Calculations on TiWN2 in R-3m (under an applied pressure of 6 GPa) with r2SCAN+rVV10 yield a volume per atom of 9.6 Å³ per atom.
With DFT (r2SCAN), we obtain for ordered Si2.5Ge1.5C in I-4m2 (remark: doubtful: it includes the strain energy of another functional's geometry) a formation energy per atom of 0.25 eV/atom.
Calculations on CoNiGeSi in Pm with PET-OMat-S (machine-learned potential) yield a bulk modulus of 160 GPa.
With rev-vdW-DF2, we obtain for ordered GeS0.125Se0.375Te0.5 in Pm (under uniaxial strain of +1.6% in the [010] direction) a hole eff. mass (directional harmonic avg.) of 0.323 m_0, an elastic strain energy of 0.875 meV/atom and an applied uniaxial stress (σ > 0 for tension) of 0.732 GPa.